Simulation summary

## interstitial H near the interface of Al2O3 on Al0.25Ga0.75N(0001), 5.0 Å into the Al0.25Ga0.75N from interface 2, the N face, (000-1), of Al0.25Ga0.75N against Al2O3, bonded to 1 Ga + 1 N at charge +1, bonded to 1 Al + 2 Ga at charge -1
DFT-HSE06 results
remark: one site in one model; a metastable level; this method missed its lab check
vertical level above valence band of Al0.25Ga0.75N (charge 0 to -1): 3.28 eV
relaxation energy after the vertical transition (charge 0 to -1): 1.23 eV
vertical level above valence band of Al0.25Ga0.75N (charge -1 to 0): 1.04 eV
relaxation energy after the vertical transition (charge -1 to 0): 1.01 eV
mass-weighted displacement ΔQ between the charge states (0/-1): 2.1 amu^½ Å